DFT results

crystal & system & functional & remark & stable defect charge at EF − EV = 0, with EV that of Si0.5Ge0.5 [e] & stable charge state at the CBM of Si0.5Ge0.5 [e] \\
\hline
interstitial H near the interface of pseudomorphic Si0.5Ge0.5 on Si(001) & 1.4 Å into the Si0.5Ge0.5 from interface 1, bonded to 1 Ge + 1 Si at charge +1, bonded to 1 Si at charge -1 & r²SCAN & one site in one model; shallow levels aren't counted; its depth differs with its charge & 1 & -1 \\
Si dangling bond back-bonded to one Ge, one O and one Si near the interface of HfO2/SiO2 on Si0.5Ge0.5(001) pseudomorphically strained to Si & lower Si0.5Ge0.5 (001) face against SiO2, interface 4, 0.4 Å into Si0.5Ge0.5 & HSE & one site in one model; shallow levels aren't counted & 0.00 & -1 \\
interstitial H near the SiO2/Si0.5Ge0.5(001) interface, with the Si0.5Ge0.5 strained to Si & 1.8 Å from interface 1 in a-SiO2, bonded to 1 Si for q = +1 and to 1 Si for q = -1 & HISS & one site in one model; shallow levels aren't counted & 0.00 & -1 \\